r2SCAN+rVV10 predicts that InLa₃Se₆ in Cmc2₁ has a bulk modulus K of 52 GPa.
r2SCAN predicts that Zn₃NiCa₃ in C2/m has a bulk modulus K of 42 GPa.
r2SCAN+rVV10 predicts that TaAg₃S₄ in P4̄3m has a bulk modulus K of 26 GPa.
r2SCAN predicts that Li2Tl in Cmcm has a bulk modulus K of 28 GPa.
r2SCAN gives Co₆FeMn in Amm2 a bulk modulus K of 191 GPa.
r2SCAN gives Zn₄Fe in I4/m a bulk modulus K of 109 GPa.
r2SCAN gives AgPd₂Mg₆ in P3̄m1 a bulk modulus K of 68 GPa.
r2SCAN gives PdCaBN in P4/nmm a bulk modulus K of 128 GPa.
r2SCAN gives PtLaGe₃ in I4mm a bulk modulus K of 105 GPa.
r2SCAN gives Ga₄Ir₃ in R3̄m a bulk modulus K of 201 GPa.
r2SCAN+rVV10 predicts that Cs₃BAs₂ in C2/c has a bulk modulus K of 16 GPa.
r2SCAN predicts that Ag₃GeSe₂S₂ in C2 has a bulk modulus K of 57 GPa.
r2SCAN+U gives Mo₂NiBaO₈ in R3̄ a bulk modulus K of 50 GPa.
r2SCAN+rVV10 predicts that C₈H₈Br₂CdN₂S₂ in P1̄ has a bulk modulus K of 14 GPa.
r2SCAN+rVV10 gives Nb₂PS₁₀ in P2₁2₁2 a bulk modulus K of 17 GPa.
r2SCAN predicts that SrCaF4 in R-3m has a bulk modulus K of 81 GPa.
r2SCAN gives hexagonal GdO₃H₃ a bulk modulus K of 79 GPa.
r2SCAN+rVV10 gives C₃H₁₂Ga₂N₂Se₇ in P2₁ a bulk modulus K of 18 GPa.
r2SCAN gives Sc₅As₄Se in I4/m a bulk modulus K of 92 GPa.
r2SCAN predicts that Co₃Ge₂ in R3̄m has a bulk modulus K of 153 GPa.
r2SCAN gives TiHf₃Sc₄N₈ in R3̄m a bulk modulus K of 244 GPa.
r2SCAN gives SnCu₆O₈ in Fm3̄m a bulk modulus K of 150 GPa.
r2SCAN gives Ga₄CuNi in I4/mcm a bulk modulus K of 109 GPa.
r2SCAN gives RuRhTe₄ in P2₁/c a bulk modulus K of 110 GPa.